{"formula": "NbZr3N", "sg": "#221", "xc": "DFT-r2SCAN", "states at the Fermi level per eV per atom of its element (Zr 4d)": 0.48, "states at the Fermi level per eV per atom of its element (Nb 4d)": 0.94, "states at the Fermi level per eV per atom of its element (N 2p)": 0.031}
{"formula": "Ti10C9", "sg": "#15", "xc": "DFT-r2SCAN", "states at the Fermi level per eV per atom of its element (Ti 3d)": 0.38, "states at the Fermi level per eV per atom of its element (C 2p)": 0.083}
{"formula": "Pd3NiAg3O8", "sg": "#12", "xc": "r²SCAN+U", "states at the Fermi level per eV per atom of its element (Ag 4d)": 0.031, "states at the Fermi level per eV per atom of its element (Ni 3d)": 0.032, "states at the Fermi level per eV per atom of its element (Pd 4d)": 0.51, "states at the Fermi level per eV per atom of its element (O 2p)": 0.15}
{"formula": "Cu3BiSe4", "sg": "#31", "xc": "DFT-r2SCAN", "states at the Fermi level per eV per atom of its element (Bi 6s)": 0.26, "states at the Fermi level per eV per atom of its element (Bi 6p)": 0.12, "states at the Fermi level per eV per atom of its element (Cu 3d)": 0.59, "states at the Fermi level per eV per atom of its element (Se 4p)": 0.94}